DFT results

formula & system & method & remark & result \\
\hline
adlayer of Cp on Si-terminated tetragonal MoSi2(112) & 1.65 nm² cell & optB88-vdW//rev-vdW-DF2 & not checked against measurements & mean formation energy per adsorbate (0.6 per nm², against CH4(g) and H2(g)) 4.98 eV; mean formation energy per adsorbate (1.2 per nm², against CH4(g) and H2(g)) 4.97 eV; mean formation energy per adsorbate (1.8 per nm², against CH4(g) and H2(g)) 5.05 eV; mean formation energy per adsorbate (2.4 per nm², against CH4(g) and H2(g)) 5.06 eV; mean formation energy per adsorbate (3.0 per nm², against CH4(g) and H2(g)) 5.04 eV; mean formation energy per adsorbate (3.6 per nm², against CH4(g) and H2(g)) 5.07 eV \\
iridium (111) surface with adsorbed BH & 1.03 nm² cell & rev-vdW-DF2 & - & mean formation energy per adsorbate (1.0 per nm², against BH3(g) and H2(g)) -2.21 eV; mean formation energy per adsorbate (3.9 per nm², against BH3(g) and H2(g)) -2.19 eV; mean formation energy per adsorbate (7.8 per nm², against BH3(g) and H2(g)) -2.17 eV; mean formation energy per adsorbate (9.7 per nm², against BH3(g) and H2(g)) -2.15 eV; mean formation energy per adsorbate (11.6 per nm², against BH3(g) and H2(g)) -2.12 eV; mean formation energy per adsorbate (13.6 per nm², against BH3(g) and H2(g)) -2.10 eV \\
Ti/C54-TiSi$_2$(111) adlayer system with atomic Ti on the Si termination & 1.36 nm² cell & RPBE//rev-vdW-DF2 & not checked against measurements; the surface itself rearranges; at best metastable in rev-vdW-DF2; lies above a mixture of thinner and denser layers in rev-vdW-DF2; may be far too high, as forms that rebuild the surface were set aside & mean formation energy per adsorbate (8.8 per nm², against Ti(s)) 0.00 eV \\
adlayer of RuCp on Ru(0001) & 1.59 nm² cell & r²SCAN+rVV10//rev-vdW-DF2 & not checked against measurements; a forced packing, past saturation & mean formation energy per adsorbate (5.0 per nm², against Ru(s), CH4(g) and H2(g)) 6.36 eV \\
H adlayer on the Mo(110) surface & 1.12 nm² cell & rev-vdW-DF2 & - & mean formation energy per adsorbate (0.9 per nm², against H2(g)) -0.70 eV; mean formation energy per adsorbate (2.7 per nm², against H2(g)) -0.72 eV; mean formation energy per adsorbate (5.3 per nm², against H2(g)) -0.72 eV; mean formation energy per adsorbate (8.0 per nm², against H2(g)) -0.73 eV; mean formation energy per adsorbate (10.7 per nm², against H2(g)) -0.73 eV; mean formation energy per adsorbate (14.3 per nm², against H2(g)) -0.72 eV \\
adlayer of EtCp on Ni/Si-terminated NiSi(010) (axes b < a < c) & 1.16 nm² cell & rev-vdW-DF2 & not checked against measurements & mean formation energy per adsorbate (0.9 per nm², against CH4(g) and H2(g)) 5.19 eV; mean formation energy per adsorbate (1.7 per nm², against CH4(g) and H2(g)) 5.37 eV; mean formation energy per adsorbate (2.6 per nm², against CH4(g) and H2(g)) 5.44 eV; mean formation energy per adsorbate (3.5 per nm², against CH4(g) and H2(g)) 5.86 eV; mean formation energy per adsorbate (4.3 per nm², against CH4(g) and H2(g)) 6.41 eV \\
rhodium (111) surface with adsorbed BH & 1.01 nm² cell & RPBE//rev-vdW-DF2 & - & mean formation energy per adsorbate (15.9 per nm², against BH3(g) and H2(g)) -1.48 eV; mean formation energy per adsorbate (17.9 per nm², against BH3(g) and H2(g)) -1.29 eV; mean formation energy per adsorbate (19.9 per nm², against BH3(g) and H2(g)) -1.16 eV; mean formation energy per adsorbate (23.8 per nm², against BH3(g) and H2(g)) -0.86 eV \\